First-principles data

| Formula | Symmetry | System | Theory | Remark | Result | expt. |
|---|---|---|---|---|---|---|
| TiTaAlC | P3̄m1, #164 | +1.5% equibiaxial strain in (0001) | PBEsol | - | lattice strain perpendicular to the (0001) planes -0.892 % | - |
| Cu₃AsSe₂S₂ | Cmm2, #35 | using the Cu₃TaSe₂S₂ cell parameters | r2SCAN | - | average nearest-neighbor distance 2.358 Å; average distance from the As site to its 4 nearest neighbors 2.429 Å | - |
| VCoSi | F4̄3m, #216 | - | PBEsol | - | isotropic Poisson ratio (VRH) 0.272; longitudinal sound velocity v_l (polycrystalline) 7.771 km s⁻¹; polycrystalline transverse sound velocity 4.347 km s⁻¹; Debye temperature from elastic constants 615.1 K; harmonic mean of the directional hole effective masses 0.669 m0 | - |
| TiVSi₂ | Cmmm, #65 | external pressure of 8 GPa | PBE | - | atomic volume 13.1 Å³ per atom | - |
| LaBiGa₂O₆ | P3̄m1, #164 | - | PBE | - | electron effective mass m* 0.53 m0 | - |
| PbCdS₂ | R3m, #160 | external pressure of 6 GPa | PBE | - | atomic volume 27.0 Å³ per atom | - |
| InS | R3m, #160 | - | HSE06@PBE | - | calculated direct band gap 1.332 eV | InS (β, orthorhombic): smallest direct gap = 2.58 eV |
| ordered SnW₀.₅Mo₀.₅S₄ | Pmm2, #25 | - | PBEsol | - | atomic volume 19.5 Å³ per atom | - |
| TiSi2O6 | C222 | +2% biaxial strain in the (001) plane | LDA | - | strain energy 3.877 meV per atom; mean in-plane stress σ_∥ (positive = tensile) 2.053 GPa | - |
| ScCuSTe | Pmm2, #25 | -1% strain applied along the [001] axis | HSE06 | doubtful: the gap is so narrow that the bands may be crossed or inverted | calculated direct band gap 0.432 eV | - |
| Janus SnSSe | P3m1 | +3.6% uniaxial strain along [11-20] | r²SCAN+D3(BJ) | - | harmonic mean of the directional hole effective masses 0.833 m0; strain energy 9.835 meV per atom; axial stress under uniaxial loading (tensile positive) 3.426 GPa | - |
| Mg2PdZn | P4/mmm | +1% uniaxial strain along [001], other dimensions held | LDA | doubtful | Fermi velocity averaged over the Fermi surface 9.517 10⁵ m/s | - |
| rutile TiO₂ | - | [110]–[001] shear strain: +3.6% | PBEsol | - | average nearest-neighbor distance 1.939 Å; minimum first-shell coordination distance d_min of Ti 1.931 Å; largest Ti–ligand distance in the first coordination shell 1.980 Å | - |
| SnSe | Cmcm, #63 | using the PbSe cell parameters | rev-vdW-DF2 | - | average nearest-neighbor distance 2.733 Å; average distance from the Sn site to its 5 nearest neighbors 3.026 Å | - |
| β-Sn | - | +0.5% equibiaxial strain in (110) | GFN1-xTB (tight binding) | - | strain energy 0.582 meV per atom; mean in-plane stress σ_∥ (positive = tensile) 0.927 GPa | - |
| CsBiF₄ | R3̄m, #166 | external pressure of 3 GPa | r2SCAN | - | atomic volume 18.8 Å³ per atom | - |
| NbW | Cmmm, #65 | +0.75% strain applied along the [010] axis | optB88-vdW | - | electronic density of states near the Fermi level (within about 0.2 eV) 0.615 states/eV per atom; Fermi velocity averaged over the Fermi surface 7.684 10⁵ m/s; strain energy 0.590 meV per atom; axial stress under uniaxial loading (tensile positive) 1.367 GPa | - |
| w-BN | - | - | PBEsol | - | electron effective mass m* 0.41 m0 | - |
| Na₂Zn₂CSe | P4mm, #99 | -2.4% strain applied along the [001] axis | RPBE+D3 | - | harmonic mean of the directional hole effective masses 0.835 m0 | - |
| Ga₂AlN₃ | I4̄m2, #119 | - | LDA | - | polycrystalline transverse sound velocity 4.655 km s⁻¹; Debye temperature from elastic constants 695.4 K | - |
| MnGe₂ | Fmmm, #69 | - | PBEsol | not the ground state | electronic density of states near the Fermi level (within about 0.4 eV) 0.733 states/eV per atom; largest atomic spin magnetic moment 1.430 μB | - |
| GaAlO3 | Cm | - | PBEsol | - | electron effective mass m* 0.31 m0 | - |
| ordered Mg₀.₅Zn₀.₅O | P3m1, #156 | P3m1-type order, 17% pairs of dissimilar atoms | PBEsol | doubtful: it includes the strain energy of another functional's geometry | E_f -2.05 eV atom⁻¹ | - |
| stannite Cu2HgSnSe4 | I-42m | +4.5% uniaxial strain along [001] | r2SCAN | - | average transverse strain -1.741 % | - |